DFT results

| crystal | space group | functional | remark | result |
|---|---|---|---|---|
| SnPbS2 | R-3m, No. 166 | rSCAN | doubtful: it includes the strain energy of another functional's geometry | energy of formation -0.55 eV per atom |
| Sr3MoO6 | C2/m, No. 12 | GGA-PBEsol | - | lowest optical phonon at the zone centre (negative if imaginary) 11.23 cm⁻¹ |